Calculations on the point defect Co_i in zinc-blende GaSb with r²SCAN+rVV10 with HSE06 band edges (remark: an unsure finite-size correction; a lower state may be missing; spin-orbit coupling matters here, and is left out; less sure for a partly filled d or f shell) yield a (+/0) thermodynamic transition level above the valence band edge of 0.82 eV and a (+/0) thermodynamic transition level below the conduction band edge of 0.05 eV.
Calculations on the reaction Rh(C2H4)2(acac)* → Rh(C2H4)(acac)* + C2H4* on Rh(211) precovered with 7.9 NH per nm² (1.78 nm² cell, acac: acetylacetonate) with RPBE//rev-vdW-DF2 (remark: a lower path, on which other bonds change too, may exist; it binds differently on the clean surface) yield a coverage-induced shift of the transition-state energy from its clean-surface value, both relative to the gas phase of 1.90 eV.
With HSE06 on r²SCAN+rVV10 geometries, we obtain for polar orthorhombic (Pca21) Hf0.5Zr0.5O2 with Be on 3.12% of the cation sites and compensating vacancies on 1.56% of the O sites ((001) film, +2% biaxial strain, Zr16Hf15BeO63 SQS cell, homogeneous polarization switching via Pbcm with O crossing the cation planes) a computed bandgap energy (at the transition state) of 4.87 eV.
Calculations on the aqueous Ge(OH)3-OGe(OH)3 + OH⁻ reaction (Ge–O cleavage, GeO2 cluster model) (extra explicit waters: 6, etchant: 1 M, mechanism: associative) with ωB97M-V/C-PCM//B3LYP-D4 (remark: this method missed its lab check) yield an overall free-energy barrier ΔG‡ (25 °C, largest climb from the reactants or any earlier minimum) of 21.6 kJ/mol and a common logarithm of the transition-state theory (TST) rate per bond per second in 1 molar etchant at 25 °C of 9.0.
With RPBE//rev-vdW-DF2, we obtain for N(CH3)2(ads) → CH3NCH2(ads) + H(ads) on θ-CuAl2(001) (Al termination, O precoverage 13.7 nm⁻²) (1.46 nm² surface supercell) (remark: the surface itself rearranges; the layer rearranges into a lower form than its reference; the layer has a lower arrangement that the search missed; the barrier may be too high, as the path starts above the reactants' lowest state; counts from the reactant's rearranged layer; the top may be too high, as its layer is in a higher form than the reactant's; may include a further rebuilding of the surface) a forward barrier Ea,fwd, referenced to the adsorbed reactant of 2.25 eV.
Calculations on a hydroxyl's O at interstitial H (charge -1; with two electrons trapped on metals) in amorphous In-Ga-Zn oxide (In:Ga:Zn = 1:2:1) with HSE06 ΔSCF on r²SCAN geometries (remark: a learned potential made the glass; some sites may ionize in a larger cell; most sites include a lasting rearrangement of the glass; most sites are probably less stable than at charge +1) yield an O 1s ΔBE spread (1σ over 33 sites) of 0.61 eV.
With HSE06, we obtain for Sr_Zr–V_O in monoclinic ZrO2 in P2_1/c (ground-state configuration in each charge state) (remark: not checked against measurements) a (0/-) thermodynamic transition level above the valence band edge of 4.33 eV, a ∂(ε(0/-1) − E_VBM)/∂P of -3 meV/GPa and a pressure coefficient of the energy separation from the (0/-1) level up to the CBM of -1 meV/GPa.
With HSE06, we obtain for interstitial H (charge 0; as H on metal; nearest metals Zn at 1.8 Å, Ga at 2.4 Å, Ga at 2.6 Å, Ga at 3.1 Å and Ga at 3.3 Å) in amorphous In-Ga-Zn oxide (In:Ga:Zn = 1:3:2) (remark: not checked against measurements; a learned potential made the glass) an energy relative to the average of the two neighboring charge states, positive if this configuration is never stable, with only the hydride counted at -1 of 2.14 eV.
Calculations on an O atom (bonded to 1 Ga and 2 Zn; 3.05 Å from the defect) at interstitial H (charge -1; as a hydroxyl; nearest metals Ga at 2.3 Å, Zn at 2.4 Å, Zn at 2.5 Å, Zn at 2.6 Å and In at 2.6 Å) in a-InGaZnO4 (cooling rate 3 K/ps) with r²SCAN (remark: such values missed their lab check; a learned potential made the glass; it may ionize in a larger cell; metals trap two of the electrons, and in HSE06 such forms are almost never as stable as charge +1) yield a ¹⁷O QCC (C_Q) of 4.30 MHz and an EFG tensor asymmetry of 0.57.
Calculations on Sc_Hf–V_O in monoclinic HfO2 (O site, CN = 3 (Hf), d_avg = 2.08 Å, M = 1 μB (q = 0), 0 μB (q = -1), metastable at q = -1) with HSE06 + one-dimensional multiphonon theory (remark: other routes probably dominate; such values missed their lab check badly, and real capture can be far faster) yield a direct MPE electron capture cross section at room temperature (initial charge 0) of 3.5e-17 cm², a direct MPE electron capture cross section at 150 K (initial charge 0) of 4.8e-17 cm², a direct MPE electron capture cross section at 450 K (initial charge 0) of 2.8e-17 cm², an electron capture coefficient Cn at room temperature by direct multiphonon capture, initial charge state 0 of 3.3e-10 cm³/s and a thermal activation energy of σn near 300 K, electron capture at q = 0 of -0.01 eV.
Calculations on the reaction NiCp(NO)* → Ni(cyclo[CCHCHCHCH])(NO)* + H* on Al/Ni-terminated NiAl(110) precovered with 10.7 H per nm² (0.94 nm² surface supercell) with harmonic transition-state theory on optB88-vdW//rev-vdW-DF2 (remark: the same calculation in rev-vdW-DF2 missed its lab check on clean surfaces' barriers; the layer rearranges into a higher form than its reference, and a lower one may exist; the barrier may be too high, as the path starts above the reactants' lowest state; may be too fast, as any rise to the separated fragments isn't counted) yield a log10(k1/s⁻¹), forward step, T = 200 °C of -11.0, a log10(k1/s⁻¹), forward step, T = 300 °C of -7.0 and a log10(k1/s⁻¹), forward step, T = 400 °C of -4.2.
With RPBE on r²SCAN geometries, we obtain for substitutional Bi on the Nb site in amorphous Ni60Nb40 (sample mean, one value per site) (remark: not checked against measurements; a learned potential made the glass; only 2 sites gave a value; sites were chosen for an easy hop of the host's atom) an energy barrier for hopping into an adjacent Nb vacancy of 0.34 eV.
Calculations on a surface Zn atom (bonded to O and 2 F, and to O of the adsorbate; 0.3 Å below the adsorbate-free surface's top heavy atom) beside intact adsorbed acetylacetone (enol) on fluorinated ZnO(10-10) (wurtzite) with F at 11.9 per nm² (coverage = 0.75/nm2) with r²SCAN+rVV10 (remark: the surface is metastable, as it has a lower form; at best metastable, as a reacted form is lower; a bond of the surface opens) yield a d_Zn-O of 1.88 angstrom, a smallest bonded Zn–F distance of 1.91 angstrom, a largest bonded Zn–F distance of 1.98 angstrom and a surface–adsorbate Zn–O bond length of 2.00 angstrom.
Calculations on an O atom (neighbours In at 2.02 Å (which has 5 O), In at 2.16 Å (5 O), In at 2.24 Å (4 O); 3.88 Å from the defect) at an O vacancy holding one H (charge -1; as H on metal; the missing O was bonded to 3 In and 1 Ga; nearest metals Ga at 1.8 Å, In at 2.2 Å, In at 2.4 Å, In at 2.5 Å and Ga at 3.4 Å) in a-InGaZnO (In:Ga:Zn = 2:1:2) with LAK ΔSCF on r²SCAN geometries (remark: not checked against measurements; a learned potential made the glass; it may ionize in a larger cell; metals trap two of the electrons, and in HSE06 such forms are almost never as stable as charge +1; without the cell's charged background, about 0.2 eV higher per unit of positive charge) yield an O 1s binding energy relative to the average for oxygen in the defect-free film of -0.85 eV.
With HSE06 on r²SCAN geometries, we obtain for an O atom (bonded to 3 In; 2.82 Å from the defect) at interstitial H (charge -1; as a hydroxyl; nearest metals In at 2.5 Å, In at 2.5 Å, Zn at 2.5 Å, In at 2.8 Å and In at 3.0 Å) in amorphous In-Ga-Zn oxide (In:Ga:Zn = 4:1:1) (remark: such values missed their lab check; a learned potential made the glass; metals trap two of the electrons, and in HSE06 such forms are almost never as stable as charge +1; includes a lasting rearrangement of the glass) a ¹⁷O QCC (C_Q) of 5.81 MHz.
Calculations on vacancy-mediated Y diffusion in Au-Al compound AuAl2 in Fm-3m (substitutional on the Al site, paired with an Al vacancy, chemical potentials limited by the elemental phases or spontaneous vacancy formation, competing compounds neglected) with PBEsol on r²SCAN geometries (remark: the same calculation in r2SCAN missed its lab check; may not be converged with the cell's size; diffusion in real samples may be far faster) yield an activation energy for diffusion including vacancy formation in the gold-rich limit of 1.65 eV and an activation energy for diffusion including vacancy formation in the aluminum-rich limit of 2.32 eV.
With DD-r²SCAN, we obtain for the point defect N_O in Si2N2O in Cmc2_1 (total magnetic moment 2 μB for q = +1 and 1 μB for q = 0, metastable configuration at q = 0) (remark: such values missed their lab check) an Eem^vert (e⁻ capture, initial q = +1) of 5.70 eV, a vertical optical transition energy for electron ionization at q = 0 of 7.95 eV, a vertical emission energy for radiative hole capture at charge state 0 of 0.10 eV and a vertical optical ionization energy, hole to the valence band, initial charge state +1 of 2.34 eV.
With r²SCAN on r²SCAN+rVV10 geometries, we obtain for chlorine-doped 2H-MoSe2 (P63/mmc) at a doping level of 3.2×10²⁰ atoms/cm³ (1% Se-site substitution) (no SOC, bulk layered, periodic neutral dopants at the undoped r2SCAN+rVV10 lattice constants, 3m site) (remark: not checked against measurements; another form is close in energy, and other methods may prefer it) a Fermi level relative to the conduction band minimum in the rigid-band model of the undoped host with the same number of electrons of 0.083 eV and a DOS at the Fermi level in the rigid-band approximation (undoped host, same electron density) of 6.1e+21 per eV per cm³.
Calculations on the etch step (*O)Si(CH3)3 + HF(g) + H2O(g) → *OH + H2O(g) + SiF(CH3)3(g) (HF breaking the last Si-O back bond, with H2O as the proton's relay) on (101)-oriented α-cristobalite SiO2 with 4.9 single surface silanol groups per square nanometer (1.63 nm² supercell) with HSE06-D3(BJ)//r²SCAN+rVV10 (remark: not checked against measurements) yield an energy change on co-adsorbing the two unreacted molecules (negative means bound) of -1.37 eV, an E_rxn (non-interacting products minus non-interacting reactants) of -0.01 eV, an energy change on forming the adsorbed products from the separated reactants of -1.19 eV and a total desorption energy of the two gaseous products of 1.18 eV.
With LC-ωPBE-D3(BJ)/SMD//B3LYP-D4, we obtain for the aqueous-phase hydrolysis of the Si-O linkage by water in the SiH2(GeH3)-OH cluster representing SiGe (+3 explicit H2O, pure H2O, direct, no adduct, not the lowest path found) (remark: this method missed its lab check) an overall free-energy barrier ΔG‡ (25 °C, largest climb from the reactants or any earlier minimum) of 92.3 kJ/mol.
With LAK ΔSCF on r²SCAN geometries, we obtain for an O atom (of a hydroxyl; neighbours Ga at 1.98 Å (which has 5 O), In at 2.11 Å (4 O); H at 0.984 Å; 0.98 Å from the defect) at interstitial H (charge -1; as a hydroxyl; nearest metals Ga at 2.4 Å, In at 2.6 Å, Ga at 2.6 Å, Ga at 2.9 Å and In at 3.2 Å) in amorphous InGaO_x (In/Ga = 1/5) (remark: a learned potential made the glass; metals trap two of the electrons, and in HSE06 such forms are almost never as stable as charge +1; includes a lasting rearrangement of the glass; without the cell's charged background, about 0.2 eV higher per unit of positive charge) an O 1s binding energy relative to the average for oxygen in the defect-free film of 0.23 eV.
With PBEsol on HSE06 geometries, we obtain for C_O–C_O in monoclinic Ga2O3 (charge +1, spin 1/2, on the O site with 3 Ga at a mean 1.91 Å and the O site with 3 Ga at a mean 1.91 Å, about Ci symmetry, nucleus: O with 3 Ga at 1.81 to 1.95 Å, 3.36 Å from the atom with the most spin, mean of 2 alike) an isotropic part of the ¹⁷O hyperfine tensor of -8.95 MHz, an A_dip(¹⁷O) (A∥ = A_iso + 2A_dip) of -3.04 MHz, a ¹⁷O quadrupole coupling constant of 6.65 MHz and a spin-up minus spin-down electron count in the atom's Voronoi cell of 0.018 electrons.
Calculations on zinc interstitial in amorphous MoN (starting positions at the largest voids, after relaxation, mean over sites) with RPBE on r²SCAN geometries (remark: the same calculation in r2SCAN missed its lab check; a learned potential made the glass; some hops end in hardly any well; other atoms move most in some hops; single hops understate the barrier to diffusion) yield a lowest single-hop migration barrier of 0.83 eV and a saddle-point solution energy of the lowest-barrier hop vs. bulk Zn of 1.97 eV.
Calculations on a substrate-free Hf0.5Zr0.5O2 film with a thickness of 6 cation layers, cut parallel to the (111) plane of the polar Pca21 crystal (polar axis c, Hf and Zr in alternate planes, with 1 × (OH⁻ added on the positive face and H⁺ added on the negative face), doped with 2 Y for Hf and 1 O vacancy per 45 Å² cell, dopants in the outermost cation layer at the polarization's positive face) with one-shot HSE06 on r²SCAN+rVV10 orbitals and geometries (remark: not checked against measurements; includes a lasting rearrangement of the host; sensitive to the arrangement of H; the k-mesh can miss a band edge) yield an ionization energy I at the face with positive polarization charge of 6.76 eV, an IP on the negative side of the polarization of 7.03 eV, an EA of the positively polarized surface of 1.13 eV, an Eea (negatively polarised face) of 1.41 eV and a computed bandgap energy (counting any surface states) of 5.62 eV.
With ωB97M-V/SMD//B3LYP-D4, we obtain for H2O2 oxidation of the Si-H bond in SiH(NH2)2-H, a cluster model of hydrogen-rich nitride or polysilazane, in water (1 M etchant, +3 explicit H2O, multi-step oxidation) (remark: this method missed its lab check) a gas-phase electronic term ΔE‡_gas of the Gibbs energy of activation at 25 °C of -4.0 kJ/mol, a ΔΔG‡_solv (continuum model, 25 °C) of 14.5 kJ/mol, a zero-point component ΔE_ZPE of the Gibbs activation energy at 25 °C of 3.3 kJ/mol, a thermal enthalpy component of the free energy barrier at 25 °C of -5.4 kJ/mol and a −TΔS‡ at 25 °C of 58.3 kJ/mol.
With TASK on r²SCAN geometries, we obtain for BP (F-43m) with Si on 1.56% of the P sites (6.7×10²⁰ cm⁻³) (periodic array of neutral dopants, at the undoped r2SCAN lattice, no spin-orbit coupling) (remark: not checked against measurements) a band velocity renormalization v/v_undoped at the Fermi surface (corrected for Brillouin-zone folding) of 0.96, an unfolded spectral weight at the Fermi level of 91 %, a Si-projected weight of the band at EF of 2.9 % and a contribution of the replaced host atom to the band at the Fermi surface before doping of 0.9 %.
Calculations on the point defect Cd_Mo in Mo2C (molybdenum carbide) in Pbcn with RPBE on r²SCAN geometries (remark: not checked against measurements) yield a heat of solution of cadmium (references: bulk Cd and bulk Mo) of 2.90 eV.
Calculations on an extra La atom in silicon-rich hydrogenated amorphous silicon nitride (SiN:H) with 13% H (charge +1, mean over cells' lowest sites) with r²SCAN (remark: this method missed its lab check; the glass is a bond-switching model) yield a NN distance around La of 2.27 angstrom.
Calculations on a hydroxyl's O at interstitial H (charge -1; with two electrons trapped on metals) in a-InGaZnO (In:Ga:Zn = 3:1:1) with LAK ΔSCF on r²SCAN geometries (remark: a learned potential made the glass; without the cell's charged background, about 0.2 eV higher per unit of positive charge; most sites may ionize in a larger cell; some sites aren't minima in HSE06; most sites include a lasting rearrangement of the glass; most sites are probably less stable than at charge +1) yield a site-averaged O 1s CLS (33 sites, site BE minus mean O BE in the defect-free film) of 1.22 eV, a minimum ΔEB(O 1s) over 33 sites, referenced to the mean for O in the defect-free film of 0.30 eV, an O 1s core-level shift (CLS) from the mean O 1s BE of the defect-free film, maximum across 33 sites of 2.41 eV, an average O 1s chemical shift for oxygen bonded to 2 In (9 sites, relative to the mean oxygen binding energy in the defect-free film) of 1.00 eV, a chemical shift of the O 1s binding energy with respect to its average in the defect-free film, averaged over the 10 O atoms bound to 2 In and 1 Zn of 1.02 eV and a chemical shift of the O 1s binding energy with respect to its average in the defect-free film, averaged over the 4 O atoms bound to 1 In and 2 Zn of 1.41 eV.
Calculations on one H2O molecule on free-standing graphene with a six-atom pore (one ring) (chemisorbed, molecule dissociated) with RPBE-D3(0) on r²SCAN+rVV10 geometries (remark: one such state, which may not be the lowest) yield a maximum magnitude of an atomic moment opposed to the main moment, PAW-sphere integrated of 0.52 μ_B and a largest per-atom magnetic moment, absolute size within its PAW sphere of 0.52 μ_B.
With PW6B95-D3(BJ)//ωB97X-D3(BJ), we obtain for the ligand-exchange pathway from NbH3F2 + BH3 to NbH4F + BH2F in the gas phase (remark: not checked against measurements) a heat of reaction ΔH at 298 K of 76.8 kJ/mol.
Calculations on the aqueous cleavage of the Si-Si bond of SiH(SiH3)2-SiH3 (a cluster model of silicon) by OH⁻ (6 further explicit waters, etchant at 1 mol/L, associative path) with ωB97M-V/C-PCM//B3LYP-D4 (remark: this method missed its lab check) yield a Gibbs free energy of the product complex relative to the separated reactants at 25 °C of -58.6 kJ/mol.